DFT results

We ran transition-state theory on r²SCAN-D4//PBE0-D3(BJ) on the gas-phase reaction MoF5 + SiH4 → MoHF4 + SiH3F (remark: not checked against measurements) and found that its log10 of the effective first-order rate constant in s⁻¹ for 100 Pa of coreactant at 200 °C is -2.4, its log10 of the effective first-order rate constant in s⁻¹ for 100 Pa of coreactant at 300 °C is -1.6 and its log10 of the effective first-order rate constant in s⁻¹ for 100 Pa of coreactant at 400 °C is -0.9.
We ran transition-state theory on PBE0-D3(BJ) on the gas-phase reaction Al(OiPr)3 + H2O → Al(OH)(OiPr)2 + iPrOH (remark: not checked against measurements; the saddle lies below the separated products; the reactants first form a complex; the barrier from the reactants' complex may be much higher; at the collision or kT/h limit) and found that its log10 of the effective first-order rate constant in s⁻¹ for 100 Pa of coreactant at 400 °C is 6.9.
We ran transition-state theory on ωB97M(2)//PBE0-D3(BJ) on the gas-phase reaction InMe2Cl + HF → InMeFCl + CH4 (remark: not checked against measurements; the barrier from the reactants' complex may be much higher) and found that its log10 of the effective first-order rate constant in s⁻¹ for 100 Pa of coreactant at 200 °C is -0.3, its log10 of the effective first-order rate constant in s⁻¹ for 100 Pa of coreactant at 300 °C is 0.3 and its log10 of the effective first-order rate constant in s⁻¹ for 100 Pa of coreactant at 400 °C is 0.8.
We ran transition-state theory on r²SCAN-D4//PBE0-D3(BJ) on the gas-phase reaction HfCp(NMe2)3 + HF → HfCpF(NMe2)2 + HNMe2 (remark: not checked against measurements; the reactants first form a complex; the barrier from the reactants' complex may be much higher; at the collision or kT/h limit) and found that its log10 of the effective first-order rate constant in s⁻¹ for 100 Pa of coreactant at 200 °C is 6.9.
We ran transition-state theory on PBE0-D3(BJ) on the gas-phase reaction Hf(NEtMe)4 + NH3 → Hf(NH2)(NEtMe)3 + HNEtMe (remark: not checked against measurements; the saddle lies below the separated products; the barrier from the reactants' complex may be much higher) and found that its log10 of the effective first-order rate constant in s⁻¹ for 100 Pa of coreactant at 200 °C is 0.9, its log10 of the effective first-order rate constant in s⁻¹ for 100 Pa of coreactant at 300 °C is 1.1 and its log10 of the effective first-order rate constant in s⁻¹ for 100 Pa of coreactant at 400 °C is 1.3.
When the gas-phase reaction SiH3(NSi2H6) + NH3 → SiH3(NH2) + disilazane (NSi2H6: disilylamido) is calculated with transition-state theory on ωB97M-V//PBE0-D3(BJ) (remark: not checked against measurements; the barrier from the reactants' complex may be much higher), the log10 of the effective first-order rate constant in s⁻¹ for 100 Pa of coreactant at 200 °C is -11.2, the log10 of the effective first-order rate constant in s⁻¹ for 100 Pa of coreactant at 300 °C is -8.8 and the log10 of the effective first-order rate constant in s⁻¹ for 100 Pa of coreactant at 400 °C is -7.1.
We ran transition-state theory on PBE0-D3(BJ) on the gas-phase reaction Ir(EtCp)(CO)2 + NH3 → Ir(NH2)(CO)2 + EtCpH (remark: not checked against measurements; the saddle lies below the separated products; the barrier from the reactants' complex may be much higher) and found that its log10 of the effective first-order rate constant in s⁻¹ for 100 Pa of coreactant at 200 °C is -10.1, its log10 of the effective first-order rate constant in s⁻¹ for 100 Pa of coreactant at 300 °C is -8.0 and its log10 of the effective first-order rate constant in s⁻¹ for 100 Pa of coreactant at 400 °C is -6.5.
When the gas-phase reaction HfF4 + H2S → HfF3(SH) + HF is calculated with transition-state theory on PBE0-D3(BJ) (remark: not checked against measurements; the saddle lies below the separated products; the barrier from the reactants' complex may be much higher), the log10 of the effective first-order rate constant in s⁻¹ for 100 Pa of coreactant at 200 °C is -1.7, the log10 of the effective first-order rate constant in s⁻¹ for 100 Pa of coreactant at 300 °C is -0.8 and the log10 of the effective first-order rate constant in s⁻¹ for 100 Pa of coreactant at 400 °C is -0.2.
We ran transition-state theory on ωB97M(2)//PBE0-D3(BJ) on the gas-phase reaction TaMe5 + H2S → TaMe4(SH) + CH4 (remark: not checked against measurements; the barrier from the reactants' complex may be much higher) and found that its log10 of the effective first-order rate constant in s⁻¹ for 100 Pa of coreactant at 200 °C is -1.1, its log10 of the effective first-order rate constant in s⁻¹ for 100 Pa of coreactant at 300 °C is -0.5 and its log10 of the effective first-order rate constant in s⁻¹ for 100 Pa of coreactant at 400 °C is -0.1.
We ran transition-state theory on PBE0-D3(BJ) on the gas-phase reaction RuCpEt(CO)2 + NH3 → RuCp(NH2)(CO)2 + C2H6 (remark: not checked against measurements; the barrier from the reactants' complex may be much higher) and found that its log10 of the effective first-order rate constant in s⁻¹ for 100 Pa of coreactant at 200 °C is -22.7, its log10 of the effective first-order rate constant in s⁻¹ for 100 Pa of coreactant at 300 °C is -18.3 and its log10 of the effective first-order rate constant in s⁻¹ for 100 Pa of coreactant at 400 °C is -15.1.
When the gas-phase reaction SbI3 + H2O → SbI2(OH) + HI is calculated with transition-state theory on ωB97M(2)//PBE0-D3(BJ) (remark: not checked against measurements; the barrier from the reactants' complex may be much higher), the log10 of the effective first-order rate constant in s⁻¹ for 100 Pa of coreactant at 200 °C is -4.5, the log10 of the effective first-order rate constant in s⁻¹ for 100 Pa of coreactant at 300 °C is -3.2 and the log10 of the effective first-order rate constant in s⁻¹ for 100 Pa of coreactant at 400 °C is -2.3.
We ran transition-state theory on r²SCAN-D4//PBE0-D3(BJ) on the gas-phase reaction MoEt6 + H2O → MoEt5(OH) + C2H6 (remark: not checked against measurements; the barrier from the reactants' complex may be much higher) and found that its log10 of the effective first-order rate constant in s⁻¹ for 100 Pa of coreactant at 200 °C is -4.2, its log10 of the effective first-order rate constant in s⁻¹ for 100 Pa of coreactant at 300 °C is -3.1 and its log10 of the effective first-order rate constant in s⁻¹ for 100 Pa of coreactant at 400 °C is -2.2.